{"formula": "CoAg2Cu2", "sg": "I4/mmm", "xc": "r2SCAN", "magnetization M [μB/atom]": 0.35}
{"formula": "TlCl(001) slab", "sg": "Fm-3m", "case": "12.7 Å film", "xc": "r2SCAN", "E_vac − E_CBM [eV]": 2.32}
{"formula": "GaAl5P6", "sg": "P-4m2", "case": "neutral P vacancy (site 2 of 3), 48-atom cell", "xc": "r2SCAN", "remark": "doubtful", "computed maximum bandgap in the neighbourhood of the Fermi energy [eV]": 1.047}
{"formula": "Hf2TiNbN4", "sg": "I-4m2", "xc": "HSE06", "electronic density of states near the Fermi level (within about 0.4 eV) [states/eV per atom]": 0.355}
{"formula": "YSc4", "sg": "I4/m", "case": "(110) surface, 15.5 Å film", "xc": "PBEsol", "E_surf [J m-2]": 1.36}
{"formula": "TmHg", "sg": "Pm-3m", "case": "(110) surface, 10.4 Å film", "xc": "PBEsol", "electronic density of states near the Fermi level (within about 0.2 eV) [states/eV per atom]": 4.775, "spin polarization near EF [%]": -85.88, "max. atomic spin moment ms [μ_B]": 1.290}
{"formula": "MgY3Ag4", "sg": "P4/mmm", "case": "neutral Ag vacancy, 32-atom cell, from the pure elements", "xc": "BEEF-vdW", "remark": "doubtful: it includes the strain energy of another functional's geometry", "formation energy [eV]": 1.20}
{"formula": "Ta2Mo", "sg": "I4/mmm", "case": "neutral H interstitial defect, 27-atom cell", "xc": "r2SCAN+SOC", "electronic density of states near the Fermi level (within about 0.4 eV) [states/eV per atom]": 0.833}
{"formula": "Ta3Si5C8", "sg": "Pm", "case": "Al substituting for Si (site 4 of 5), 1 in 10", "xc": "r2SCAN", "cell length a [Å]": 5.647, "b [Å]": 3.199, "unit-cell edge length c [Å]": 10.59, "⟨d⟩ from the doped site to its 4 NNs [Å]": 2.019, "atomic volume change ΔΩ/Ω0 [%]": 1.030}
{"formula": "cotunnite-type SnCl2", "case": "Bi on the Sn site, 25% Bi", "xc": "r2SCAN+rVV10", "cell length a [Å]": 7.662, "b [Å]": 4.595, "unit-cell edge length c [Å]": 9.234, "⟨d⟩ from the doped site to its 7 NNs [Å]": 3.049, "atomic volume change ΔΩ/Ω0 [%]": 3.963}
{"formula": "LuAgSn", "sg": "P31m", "case": "Sb on the Sn site (next to 3 Ag and 6 Lu), 1 in 9", "xc": "r2SCAN", "cell length a [Å]": 7.248, "unit-cell edge length c [Å]": 4.451, "⟨d⟩ from the doped site to its 9 NNs [Å]": 3.021, "atomic volume change ΔΩ/Ω0 [%]": -0.061}
{"formula": "Pd8AgTe2(100) slab", "sg": "C2/m", "case": "13.8 Å film", "xc": "r2SCAN", "electronic density of states near the Fermi level (within about 0.2 eV) [states/eV per atom]": 0.508}
{"formula": "orthorhombic YPdAl(001) slab", "case": "3.8 Å film", "xc": "HSE03", "electronic density of states near the Fermi level (within about 0.2 eV) [states/eV per atom]": 0.681}
{"formula": "MgZn2Te3", "sg": "I-4m2", "case": "neutral Te vacancy (next to 4 Zn), 30-atom cell", "xc": "evGW0@r2SCAN", "computed maximum bandgap in the neighbourhood of the Fermi energy [eV]": 2.905, "computed HOMO-LUMO gap [eV]": 2.905}
{"formula": "Rb4TlF5", "sg": "I4", "case": "neutral Tl vacancy, 40-atom cell", "xc": "DSH", "remark": "doubtful", "computed maximum bandgap in the neighbourhood of the Fermi energy [eV]": 4.044}
{"formula": "Sc2PAs", "sg": "R-3m", "xc": "rev-vdW-DF2", "electronic density of states near the Fermi level (within about 0.4 eV) [states/eV per atom]": 0.150}